Within PET-OMAD-S (machine-learned potential), MgSc<sub>2</sub>HfN<sub>4</sub> (No. 10) (uniaxial strain ε = +3% along [100]) is found to have a lowest optical phonon at the zone centre (negative if imaginary) of 114.7 cm⁻¹.
Ti2MoCu6 (P6/mmm) was studied in HSE06, where its density of states within about 0.2 eV of the Fermi level equals 0.298 states/eV per atom.
Co2SbAsS2 (P21) was studied in MS1, where its calculated smallest direct gap equals 1.196 eV.
Within HSE06, Ga4P2AsSb (P3m1) is found to have an energy of formation of -0.37 eV/atom.
NbVAu<sub>2</sub>Al<sub>2</sub> (No. 12) was studied in PBEsol+DMFT, where its largest lasting moment of a d shell in the paramagnet equals 2.274 μB and its largest instantaneous moment of a d shell equals 2.780 μB.
InGeTe<sub>2</sub> (No. 166) (uniaxial strain ε = -1% along [1-100]) was studied in PBEsol, where its lowest optical phonon at the zone centre (negative if imaginary) equals 67.04 cm⁻¹.
Mg<sub>4</sub>S<sub>2</sub>SeTe (No. 38) was studied in r2SCAN+SOC, where its hole mass (harmonic mean over directions) equals 0.532 m_e.
Cd<sub>4</sub>Zn<sub>2</sub>Se<sub>2</sub>Te<sub>3</sub>S (No. 1) (+2% (100) biaxial strain) was studied in PBEsol, where its lowest optical phonon at the zone centre (negative if imaginary) equals 34.91 cm⁻¹.
Mg3HgO4 (P-6m2) was studied in SevenNet-0 (machine-learned potential) (remark: without LO-TO splitting), where its top optical phonon equals 515 cm-1.
Within HISS, WRu<sub>3</sub>Al<sub>2</sub> (No. 123) (+2% (100) biaxial strain) is found to have a calculated band gap of 0.00 eV.
TaPtCoAl (P4mm) was studied in LDA, where its density of states within about 0.2 eV of the Fermi level equals 0.548 states/eV per atom and its mean Fermi velocity equals 3.615 10⁵ m/s.
Within SevenNet-0 (machine-learned potential), PtCu<sub>2</sub> (No. 12) is found to have a volume of 13.2 Å³/atom.